Computed values

LaC8 (P6/mmm) by r²SCAN+SOC -> DOS near EF (about ±0.2 eV) 0.187 states/eV per atom
MnPt7Si2 (I4/mmm, #139), (100) slab, film 7.9 angstroms in thickness by PBEsol (remark: not the ground state) -> DOS near EF (about ±0.2 eV) 0.581 states/eV per atom, spin polarisation in the vicinity of the Fermi level 3.01 %, largest on-site spin moment 4.021 Bohr magnetons
CoNi3Cu2 (P3m1), (11-20) surface, 3.7 Å film by PBEsol -> DOS near EF (about ±0.2 eV) 1.300 states/eV per atom, spin polarisation in the vicinity of the Fermi level -69.76 %, largest on-site spin moment 1.953 Bohr magnetons
NbRh5 (Cmmm, #65), (100) slab, film 7.7 angstroms in thickness by v2-sregTM -> DOS near EF (about ±0.2 eV) 1.322 states/eV per atom